DFT results

Crystal	Case	Functional	Remark	Segregation energy from a substitutional site in bulk Cu (negative if bound) (most stable site) [eV]
Mn at the Σ17 (410)[001] symmetric tilt grain boundary in fcc Cu	one solute atom per 0.79 nm²	GGA-PBEsol	the same calculation in r2SCAN missed its lab check	-0.40